Computed values

formula  case  method  remark  Bader charge of the reacting C atom at the transition state [e]
clean Ru(0001) surface  reaction RuCpEt(CO)2 → Ru(C5H5)Et(CO)* + CO* (RuCpEt(CO)2 = dicarbonyl(cyclopentadienyl)(ethyl)ruthenium) at a full inhibitor layer of bis(dimethylamino)dimethylsilane (bound by SiMe2(NMe2)2 → SiC6H17N2* + ½ H2; 1.9 per nm²), A = 1.57 nm² per cell  r2SCAN+rVV10  an unconfirmed saddle; the inhibitors move aside, over an unknown barrier  0.54